{"compound": "Al", "space_group": "Fm-3m", "system": "adsorbed atomic H on the (111) surface, unreconstructed, with the B step (close-packed, with a triangular microfacet), on the vicinal (332) surface with terraces 13.1 Å wide, one H per 8.5 Å of step", "method": "PBEsol", "remark": "the same calculation in r2SCAN+rVV10 missed its lab check", "binding energy to the step (from its best terrace site to its best step site, positive if it gathers at steps) [eV]": 0.14, "change in the step energy per length (on moving the H from the terrace to the step) [meV/Å]": -16, "log10 of the ratio of its best step site's occupancy to its best terrace site's (dilute Boltzmann estimate at 25 °C)": 2.3, "log10 of the ratio of its best step site's occupancy to its best terrace site's (dilute Boltzmann estimate at 200 °C)": 1.5, "log10 of the ratio of its best step site's occupancy to its best terrace site's (dilute Boltzmann estimate at 400 °C)": 1.0}
{"compound": "Co", "space_group": "#225", "system": "Si impurity on the (111) surface, unreconstructed vicinal (332) surface, close-packed B-type steps (triangular microfacet), terrace width 11.3 Å, one Si atom per 7.3 Å of step length", "method": "r2SCAN+rVV10 on rescaled PBEsol geometries", "remark": "this method missed its lab check", "binding energy to the step (from its best terrace site to its best step site, positive if it gathers at steps) [eV]": 0.23, "change in the step energy per length (on moving the Si from the terrace to the step) [meV/Å]": -31, "log10 of the ratio of its best step site's occupancy to its best terrace site's (dilute Boltzmann estimate at 25 °C)": 3.9, "log10 of the ratio of its best step site's occupancy to its best terrace site's (dilute Boltzmann estimate at 200 °C)": 2.4, "log10 of the ratio of its best step site's occupancy to its best terrace site's (dilute Boltzmann estimate at 400 °C)": 1.7}